First-principles data

| Compound | Symmetry | Case | Method | Remark | κ$_{L}$ along a in a single 100 nm grain [W/mK] | Lattice thermal conductivity along the b axis within a single 100 nm grain [W/mK] | Lattice contribution to the thermal conductivity along c within one grain of size 100 nm [W/mK] |
|---|---|---|---|---|---|---|---|
| Mg$_{3}$FeSi$_{2}$O$_{8}$ | Pmc2$_{1}$ | 600 K | r²SCAN+U | - | 4.0 | 4.0 | 2.2 |
| Pt2Se3S | P-3m1 | at 300 K | r²SCAN+rVV10 | - | 21 | 21 | 1.2 |
| CaScAlSiO$_{6}$ | C2 | 300 K | DFT-r2SCAN | - | 3.7 | 3.6 | 5.7 |
| BaPdSe$_{2}$ | Cmcm | 300 K | r²SCAN+rVV10 | - | 1.1 | 1.1 | 1.5 |
| CuCoPtS$_{4}$ | Imma | 600 K | DFT-r2SCAN | - | 5.0 | 5.6 | 4.4 |
| antimony sulfobromide | Pnma | 300 K | r²SCAN+rVV10 | - | 0.43 | 2.5 | 0.51 |
| Zr5Si4 | P41212 | at 600 K | DFT-r2SCAN | metallic, and in good metals electrons carry most of the heat; by r2SCAN, their part is 8.9 W/(m K) at 300 K; the lattice part leaves out scattering by electrons, so may be too high | 2.6 | 2.6 | 2.2 |
| Ca$_{3}$Mn$_{2}$Si$_{4}$O$_{14}$ | C2/c | 600 K | r²SCAN+U | - | 1.5 | 1.6 | 1.2 |